r2SCAN+rVV10 run on BiAg₆Cl₁₂ (No. 148) finished: average Bader volume of Ag = 18.2 Å³, average Bader volume of Bi = 19.4 Å³, average Bader volume of Cl = 28.0 Å³
DFT (r2SCAN) run on Cu₂Mg₄Ca (No. 136) finished: average Bader volume of Ca = 16.2 Å³, average Bader volume of Mg = 10.2 Å³, average Bader volume of Cu = 44.7 Å³
DFT (r2SCAN) run on Ca2Ir4GeSi3 (P-4m2) finished: average Bader volume of Ca = 12.5 Å³, average Bader volume of Ir = 24.1 Å³, average Bader volume of Ge = 14.3 Å³, average Bader volume of Si = 11.4 Å³
DFT (r2SCAN) run on CaPtAuAl5 (Imm2) finished: average Bader volume of Ca = 14.3 Å³, average Bader volume of Pt = 39.3 Å³, average Bader volume of Au = 37.3 Å³, average Bader volume of Al = 11.5 Å³
DFT (r2SCAN) run on AlIn₂Ag₄ (No. 8) finished: average Bader volume of Ag = 19.8 Å³, average Bader volume of In = 20.2 Å³, average Bader volume of Al = 12.3 Å³
r2SCAN+rVV10 run on Bi₂Ag₂La (No. 63) finished: average Bader volume of La = 23.6 Å³, average Bader volume of Ag = 19.7 Å³, average Bader volume of Bi = 33.1 Å³
r2SCAN+rVV10 run on NbMnCs₂Se₄ (No. 70) finished: average Bader volume of Cs = 39.4 Å³, average Bader volume of Mn = 14.8 Å³, average Bader volume of Nb = 16.2 Å³, average Bader volume of Se = 40.6 Å³
DFT (r2SCAN) run on Cu₄Se₃ (No. 227) finished: average Bader volume of Cu = 14.5 Å³, average Bader volume of Se = 24.4 Å³